Simulation summary

Calculations on a 2D form of Mo2Nb2S5Se3 (biaxial in-plane strain ε = +3%) with PBE yield an electronic density of states near the Fermi level (within about 0.2 eV) of 0.502 states/eV per atom, an energy relative to the unstrained structure of 21.70 meV/atom and an average in-plane stress σ2D (+ tensile, − compressive) of 3.637 N/m.

With Stillinger-Weber (force field), we obtain for 4H-ZnS [P63mc] a lowest Γ-point phonon frequency excluding acoustic modes (imaginary reported as negative) of 56.88 cm^-1.